When IrPTe (space group Pmn2₁) is calculated with r²SCAN, the energy above hull is 46 meV/atom, the cohesive energy is 4.80 eV/atom, the density is 10.08 g/cm³ and the formation energy with spin-orbit coupling is -0.527 eV/atom.

When ScAuGe (space group P-6m2) is calculated with r²SCAN, the sunlight absorbed by an opaque piece is 47 %, the daylight through a 10 nm film is 24 %, the width of hyperbolic range is 0.00 eV and the mean interband ε2 from 800 to 2500 nm is 21.

When C13H14N4O4 (space group P-1) is calculated with r2SCAN+rVV10 shifted to the HSE06 gap, the theoretical onset above band gap is 0.50 eV, the onset of direct absorption at 10 per μm is 4.08 eV, the direct absorption at 589 nm is 0.00 per μm and the efficiency of an ideal solar cell 0.5 μm thick by direct absorption is 3.8 %.

We ran r2SCAN+U on K₂Mn₃F₈ (space group C2/m) and found that its electron mass (at 4° from the normal to the bc plane) is 0.63 m_e and its electron mass (across that direction) is 0.56 m_e.

We ran r2SCAN+rVV10 on Cs₂AgPdBr₅ (space group P4/mmm) and found that its nearest neighbours (Pd–Br) is 2.46 Å, its nearest neighbours (Ag–Br) is 2.59 Å and its nearest neighbours (Cs–Br) is 3.74 Å.

We ran r²SCAN on Y3Ir3Al (space group Cmcm) and found that its mean Bader charge (Y) is 1.68 e, its mean Bader charge (Ir) is -2.22 e and its mean Bader charge (Al) is 1.63 e.

We ran r2SCAN+SOC on SbOF (space group P21/m) and found that its valence spin splitting is 0.00 meV, its valence spin splitting coefficient α is 0.00 eV Å, its conduction spin splitting is 0.00 meV and its conduction spin splitting coefficient α is 0.00 eV Å.

We ran r²SCAN on Li2Y2US6 (space group C2/m) and found that its energy above hull is 31 meV/atom, its cohesive energy is 5.15 eV/atom, its density is 4.12 g/cm³ and its formation energy with spin-orbit coupling is -2.010 eV/atom.

When Ba2MnHfSe5 (space group Cmc21) is calculated with r2SCAN+rVV10, the elastic constant (C11) is 91.4 GPa, the elastic constant (C12) is 26.5 GPa, the elastic constant (C13) is 33.2 GPa, the elastic constant (C22) is 56.4 GPa, the elastic constant (C23) is 31.8 GPa and the elastic constant (C33) is 62.0 GPa.

When Ba3HfTa4O15 (space group Pc) is calculated with r²SCAN, the volume is 14.1 Å³ per atom.

We ran r²SCAN on Sc₂MgHf (space group P4/mmm) and found that its states at the Fermi level is 0.88 per eV per atom.

When LaCoF₇ (space group P2₁/c) is calculated with r2SCAN+U shifted to the HSE06 gap, the refractive index at 589 nm (along b) is 1.70, the refractive index at 589 nm (at 14° from c) is 1.71 and the refractive index at 589 nm (at 15° from a) is 1.74.